First-principles data

formula, space group, system, functional, remark, result
InAlO3, Pm-3m, on the lattice of YAlO3, r²SCAN, -, D(E) averaged from about 0.2 eV below to about 0.2 eV above EF 0.187 states/eV per atom
TaRh2CuAl8, Cmmm, -, r²SCAN, -, calculated energy gap 0.0 eV
TaVO5, P21/m, +2.25% shear strain between [100] and [010], AM05, doubtful, average electron effective mass 3.59 m_e
Hf4TiCN4, R3m, -0.75% uniaxial strain along [11-20], PBE, -, lattice parameter along the a axis 3.190 Å; c-axis length 39.01 Å; mass density 12.09 g cm⁻³; mean NN distance 2.231 Å; minimum first-shell coordination distance d_min of C 2.181 Å; longest C bond length in the first coordination shell 2.251 Å